DFT results

* Rb$_{2}$GeSeTe (P2$_{1}$/m): GGA-PBEsol (remark: without LO-TO splitting) maximum zone-center phonon frequency (no LO-TO splitting) 250 cm^-1
* In (Pm-3n): GGA-PBEsol (remark: without LO-TO splitting) maximum zone-center phonon frequency (no LO-TO splitting) 157 cm^-1
* AuAlS2 (P3m1): PET-OMat-S+D3(BJ) (machine-learned potential) (remark: without LO-TO splitting) maximum zone-center phonon frequency (no LO-TO splitting) 456 cm^-1
* cubic perovskite SrSiO$_{3}$, ε_[110] = -2.4%, uniaxial: GGA-PBEsol (remark: without LO-TO splitting) maximum zone-center phonon frequency (no LO-TO splitting) 681 cm^-1